Calculated properties

MnGeOSe (#14) | r2SCAN | hole effective mass at 17 degrees from the crystallographic a direction 0.73 m0 | hole mass along the b-axis 2.4 m0 | hole effective mass at 17 degrees from the direction perpendicular to the ab plane 3.3 m0
La2O(CN2)2 (#15) | r2SCAN | hole effective mass at 3 degrees from the direction perpendicular to the ab plane 1.0 m0 | hole mass along the b-axis 3.7 m0 | hole effective mass at 3 degrees from the crystallographic a direction 4.0 m0
Zr2Br3Cl (#31) | r2SCAN+rVV10 | hole mass along the b-axis 0.98 m0 | m*_h,a 1.1 m0 | m*_h,∥c 1.3 m0
NdBN2 (#167) | r2SCAN | hole effective mass in the ab plane 1.4 m0 | m*_h,∥c 1.2 m0
Ba2CaPd3O6 (#69) | r2SCAN | m*_h,a 2.2 m0 | m*_h,∥c 4.8 m0 | hole mass along the b-axis 13 m0
Zn3(AsO4)2·4H2O (#2) | r2SCAN | hole effective mass at 5 degrees from the direction perpendicular to the ab plane 2.8 m0 | hole effective mass at 11 degrees from the crystallographic a direction 13 m0 | effective mass of holes at 10° to the ac-plane normal 21 m0
K2MgZn2Se4 (#12) | r2SCAN+rVV10 | m_h at 2° to [001] 0.39 m0 | hole mass along the b-axis 7.2 m0 | hole effective mass at 2° from the normal to the bc plane 12 m0
Ag2NbO2(PO4) (#12) | r2SCAN | effective hole mass m_h parallel to [101] 10 m0 | hole effective mass at 25 degrees from the direction perpendicular to the ab plane 12 m0 | hole mass along the b-axis 12 m0